DFT results

HSE06 on r2SCAN geometries run on amorphous InGaZnO4 of low density (5.24 g/cm³), O atom (bonded to 1 In and 3 Zn at 1.93 to 2.21 Å), defect-free, quenched sample 1 (remark: such values missed their lab check; a learned potential made the glass) finished: C_Q(¹⁷O) = 2.02 MHz
r2SCAN+rVV10 run on α-cristobalite SiO2(101) with 4.9 single silanols per nm², band of the C-C stretch of CH bonded to two C and Ru (mixed with the skeletal bend at Ru bonded to five C and two O; the lower in wavenumber of 2 such; one mode per cell) at the reacting site after the step O-H* + RuCp2 → O-Ru(C5H5)* + CpH, 1.6 nm² cell (remark: the product may have lower forms) finished: mean length of the bonds involved in the stretch = 1.435 Å, Cartesian spring constant between the bonded atoms along the internuclear axis = 27.6 eV/Å², proportion of the band due to the named motion = 63 %